First-principles data

formula	space group	system	theory	ionization energy [eV]
GdHfO2N	#62	(001)-oriented surface	r²SCAN	4.92
Sr3Sn2O7	#63	(100)-oriented surface	r²SCAN	4.50
Na2Ti3O7	#11	(001)-oriented surface	r²SCAN	5.38
CuBS2	#29	(010)-oriented surface	r2SCAN+rVV10	5.59
CsCuS4	#19	(001)-oriented surface	r²SCAN	3.90
TlAgZnSiS4	#82	(100)-oriented surface	r2SCAN+rVV10	6.05
TlGaO2	#46	(110)-oriented surface	r²SCAN	5.30
ZnWO4	F-43m	(110) surface	r²SCAN	8.37
SrSc2O4	Cmcm	(130) surface	r²SCAN	4.66
InSn2Te2I	Cmcm	(010) surface	r2SCAN+rVV10	4.22
ScAsO3	#62	(001)-oriented surface	r²SCAN	5.67
CuNO3	#167	(10-14)-oriented surface	r²SCAN	5.09
H2TeO4	#14	(100)-oriented surface	r2SCAN+rVV10	8.04
Ca4Ta2O9	#165	(0001)-oriented surface	r²SCAN	3.97
AlNbO3	P-62m	(10-12) surface	r²SCAN	3.99
B6AsP5	#21	(110)-oriented surface	r²SCAN	5.63